Computed values

* HfO2 (hafnium dioxide), O primary knock-on atom (PKA), baddeleyite-type monoclinic cell, a < b < c, β = 99°, recoil atom bonded to 3 Hf, 192-atom supercell at 0 K, PKA direction [0.56 1 0.7], 55° off the direction to a bonded neighbour, impact parameter 0.8 Å to the O atom 2.7 Å ahead, single trajectory, PKA energy 35.7 eV: r2SCAN molecular dynamics potential energy relative to the perfect crystal at 27.45 fs 19.48 eV, potential energy relative to the perfect crystal at 41.53 fs 21.21 eV, potential energy relative to the perfect crystal at 62.5 fs 23.78 eV, potential energy relative to the perfect crystal at 93.56 fs 24.69 eV, potential energy relative to the perfect crystal at 140.06 fs 20.01 eV, potential energy relative to the perfect crystal at 208.1 fs 18.83 eV
* amorphous phase of In-Ga-Zn-O with 3:2:1 cation stoichiometry, O atom (bonded to 2 In and 2 Ga; to 2 In and 1 Ga without the defect; 3.28 Å from the defect) at an O vacancy holding two H (charge 0; as two H on metals; the missing O was bonded to 2 In, 1 Ga and 1 Zn; nearest metals Zn at 1.7 Å, Ga at 2.0 Å, In at 2.8 Å, In at 2.8 Å and In at 3.2 Å): DFT (r2SCAN) (remark: such values missed their lab check; a learned potential made the glass; includes a lasting rearrangement of the glass) NQCC C_Q for ¹⁷O -1.79 MHz, quadrupole asymmetry parameter η 0.66
* amorphous In-Zn oxide (In:Zn = 1:3), O atom (bonded to 4 Zn; 3.70 Å from the defect) at interstitial H (charge +1; as a hydroxyl; nearest metals Zn at 2.2 Å, Zn at 2.3 Å, Zn at 2.5 Å, Zn at 2.7 Å and Zn at 2.7 Å): LAK on r2SCAN geometries (remark: such values missed their lab check; a learned potential made the glass) NQCC C_Q for ¹⁷O -2.05 MHz
* (001) surface of monoclinic WO3, bare at first, then loaded with 1.8 HF per nm², removal of one surface atom as H2O(g), surface area of 1.08 nm² per cell: r2SCAN+rVV10 (remark: not checked against measurements; an upper bound) lowest removal energy found among the sites, with any ligands supplied by the surface 1.40 eV
* aqueous oxidation of the Ge-H bond of GeH2(GeH3)-H (a cluster model of germanium) by peracetic acid with HF, 3 extra waters included explicitly, relative to the preassociated etchant at 1 M, single-step oxidation path: B3LYP-D4/C-PCM (remark: this method missed its lab check; B3LYP-D4 and ωB97M-V disagree, so the saddle may be misplaced; ωB97M-V's barriers for Ge and SiGe are far above those from measured etch rates) ΔG(lower → upper point) at T = 25 °C using the barrier-determining pair from ωB97M-V 90.1 kJ mol⁻¹
* amorphous phase of In-Ga-Zn-O with 2:1:3 cation stoichiometry, H atom (neighbours Zn at 1.67 Å (which has 4 O), Zn at 1.78 Å (4 O), Zn at 2.18 Å (4 O); nearest O at 2.40 and 2.44 Å) at an O vacancy with one H 2.6 Å away (charge -1; as H on metal; the missing O was bonded to 3 In and 1 Zn; the metals nearest to the vacant site are In at 1.8 Å, Zn at 2.3 Å, In at 2.3 Å, In at 2.6 Å and Zn at 2.8 Å): HSE06 on r2SCAN geometries (remark: such values missed their lab check, which had only other elements; a learned potential made the glass; it may ionize in a larger cell; metals trap two of the electrons, and in HSE06 such forms are almost never as stable as charge +1) C_Q(²H) 0.048 MHz, quadrupole asymmetry parameter η 0.78
* O_i point defect near the SiO2-on-Si3N4 interface, 0.5 Å into the amorphous SiO2 from interface 2, bonded to 2 Si at charge +2, bonded to 2 Si at charge -2, Fermi level at the VBM of amorphous Si3N4, against O2 molecules: hybrid DFT (HSE06) (remark: one site in one model; its depth differs with its charge; not checked against measurements) defect formation energy in charge state -2 3.43 eV
* wurtzite-type ZnO with sodium substituted on 4.17% and yttrium on 4.17% of the cation sites, zero external stress, single Zn44Na2Y2O48 SQS cell, lowest-lying free (unconstrained) switching path found, 48-f.u. cell: DFT (PBEsol) (remark: not checked against measurements) ΔEsw (switching barrier) 52.7 meV per formula unit